| compound | space group | method | Drude plasma frequency [eV] | Fermi velocity v_F (rms) [×10⁵ m/s] | product of resistivity and mean free path [×10⁻¹⁶ Ω m²] | minimum plasma frequency [eV] | highest plasma frequency ω_p in any direction [eV] | product of resistivity and electron mean free path along the most favourable axis [×10⁻¹⁶ Ω m²] |
|---|---|---|---|---|---|---|---|---|
| ZrTi2Ga5 | I4/mmm | r2SCAN | 4.05 | 4.84 | 15.8 | 3.17 | 4.42 | 13.6 |
| Hf₂Zn₃Ga | Pmm2 | r2SCAN | 3.95 | 5.02 | 16.3 | 3.43 | 4.76 | 11.7 |